{"compound": "molybdenite (MoS2)", "space_group": "P63/mmc", "system": "O_S–Se_S, 2H, exp. lattice, Q = 0, C1 point symmetry", "method": "r2SCAN", "average O–Mo bond length over 3 bonds to the defect O [Å]": 2.062, "net integrated spin magnetization [Bohr magnetons]": 0}